First-principles data

| crystal | symmetry | method | bulk/shear modulus ratio | longitudinal sound velocity [km/s] | shear sound velocity [km/s] | vm [km/s] | Debye temperature [K] | glass limit of κ_lat [W/m·K] |
|---|---|---|---|---|---|---|---|---|
| monoclinic SnZnCu2Te2Se2 | C2 | r2SCAN+rVV10 | 2.41 | 3.98 | 2.06 | 2.30 | 233 | 0.52 |
| Sr6BiAl(BO3)6 | R-3 | r²SCAN | 1.95 | 5.67 | 3.13 | 3.49 | 449 | 1.2 |